Cd5Sc6Si in Cmmm was studied in DFT-r2SCAN, where its crystallographic density Dx equals 5.653 g cm⁻³, its mean nearest-neighbour (NN) spacing equals 2.937 Å, its lattice parameter along the a axis equals 4.918 Å, its unit-cell edge length b equals 14.86 Å, its c-axis lattice parameter equals 6.913 Å and its average bond length from Cd to its 8 closest atoms equals 3.037 Å.
a (110)-oriented MoRh4Zr5 surface in P4/mmm (7.0 Å thick) was studied in r2SCAN+SOC, where its density of states within about 0.2 eV of the Fermi energy equals 0.769 states/eV per atom.
Within DFT-r2SCAN, a (100)-oriented CeKSe4 surface in P4/nbm (12.5 Å thick) (remark: doubtful: it includes the strain energy of another functional's geometry) is found to have a surface energy per unit area of 0.5 J m⁻².
Within DFT-r2SCAN, Si on the Ga site (site 3 of 3) in Al5As4Ga3P4 in P1 (1 of 6 replaced) is found to have a lattice parameter along the a axis of 3.968 Å, a unit-cell edge length b of 8.725 Å, a c-axis lattice parameter of 10.37 Å, an average distance from the impurity site to the 4 nearest atoms of 2.340 Å and a volumetric strain based on volume per atom of -0.658 %.
Within GW (G0W0 from r2SCAN), AlInSe6Zn3 in R3 is found to have a calculated largest Eg near the Fermi energy of 2.587 eV and a calculated HOMO-LUMO gap of 2.587 eV.
Within TASK, Na2LaSbTe2S2 in P2/m (remark: doubtful) is found to have a me* of 0.30 m0.
Within r2SCAN+rVV10, InLa3MnS7 in P63 (remark: not the ground state) is found to have an E_form of -2.0 eV atom⁻¹.
Ag on the Al site in chalcopyrite AlCuSe2 in I-42d (1 of 8 replaced) was studied in DFT-PBEsol, where its energy of substitution equals 2.3 eV.
Within PBEsol+SOC, a neutral I vacancy in ILiNi2O6 in R3 (supercell of 40 atoms) is found to have a max. atomic spin moment ms of 1.373 μB and a largest orbital moment magnitude on any atom of 0.103 μB.
Within vdW-DF2, a neutral Co vacancy in Co4Fe4Ni5 in I4/m (26-atom cell, μi = μi(pure element)) (remark: doubtful: it includes the strain energy of another functional's geometry) is found to have a formation energy E_f of 0.9 eV.
Sc2Si3 in Fdd2 was studied in DFT-r2SCAN, where its density of states within about 0.2 eV of the Fermi energy equals 0.353 states/eV per atom.
Within DFT-PBEsol, Nb8Ta3 in C2/m is found to have an E_form of 0.0 eV atom⁻¹.
Within DFT-PBEsol, BaO6Sc2Sr2 in I4/mmm is found to have an E_form of -3.1 eV atom⁻¹.
Ga2Hf5O2Zr in Amm2 was studied in SevenNet-l3i5 (machine-learned potential), where its mixing energy relative to Zr3GaO and Hf3GaO in the Cmcm structure equals 3.870 meV per atom.
Within DFT-HSE06, TaRu5Si4 in P4/mmm (remark: doubtful) is found to have a density of states within about 0.2 eV of the Fermi energy of 0.303 states/eV per atom.
Within DFT-r2SCAN, a (10-10)-oriented PoY surface in Fm-3m (3.8 Å thick) is found to have a surface energy per unit area of 0.6 J m⁻².
Ta3MnRu2 in P4/mmm was studied in r2SCAN-L (remark: doubtful: it includes the strain energy of another functional's geometry), where its E_form equals -0.3 eV atom⁻¹.
Within DFT-PBEsol, a (101)-oriented Br4Cl2PdRb2 surface in I4/mmm (17.6 Å thick) is found to have an ionization energy of 6.0 eV.
As measured, undoped O4SiZn2 (willemite, R-3) has a band gap of 5.4 eV. Within SOGGA, Sc on the Zn site in O4SiZn2-II (1 of 8 replaced) is found to have a calculated largest Eg near the Fermi energy of 2.719 eV and a calculated HOMO-LUMO gap of 0.000 eV.
a (10-10)-oriented Au2PdZn3Zr3 surface in P-62m (6.4 Å thick) was studied in DFT-r2SCAN, where its work function equals 4.1 eV.
NaLiO2 in P-6m2 was studied in optB88-vdW, where its mixing energy relative to LiO and NaO in the P-6m2 structure equals 175.2 meV per atom.
Within TASK, Sn on the As site (site 1 of 7) in Al7As7InSb in Cm (1 of 21 replaced) is found to have a calculated largest Eg near the Fermi energy of 1.870 eV and a calculated HOMO-LUMO gap of 0.000 eV.
Within DFT-HSE06, YScMn2CSi2 in Cm is found to have a net spin moment of 0.7 μB/atom.
The (010) surface of HfTi2CrC4 in C2/m (7.7 Å film) was studied in DFT (LDA) (remark: doubtful), where its work function equals 4.0 eV.